Simulation summary

Calculations on MnReYbSb₂ (space group P3m1) (2 GPa) with MS2 (remark: 4f moments left out) yield a N(E) within ~0.2 eV of EF of 0.449 states/eV per atom, a degree of spin polarisation around EF of 44.26 % and a largest single-site spin moment (m_max) of 2.562 Bohr magnetons.